crystal; space group; theory; ε_2^inter(0.5 eV); ε_2^inter(0.75 eV); ε_2^inter(1 eV); ε_2^inter(1.25 eV); ε_2^inter(1.5 eV); ε_2^inter(2 eV)
Sr2Pt3CuGa4; P-4m2, tetragonal; r²SCAN; 81; 61; 37; 28; 20; 13